[r²SCAN] InGaZnO4 in a low-density amorphous state at 5.24 g/cm³, O atom (bonded to 1 In, 2 Ga and 1 Zn; 3.37 Å from the defect) at interstitial H (charge +1; as a hydroxyl; nearest metals Ga at 2.5 Å, Zn at 2.5 Å, Zn at 2.9 Å, In at 3.1 Å and In at 3.4 Å) (remark: not checked against measurements; a learned potential made the glass; without the cell's charged background, about 0.2 eV higher per unit of positive charge; with the core hole its sign may differ): initial-state ΔBE(O 1s) vs. the O mean in the defect-free film = -0.01 eV, initial-state O 1s core-level binding energy shift relative to the same atom in the defect-free structure = 0.02 eV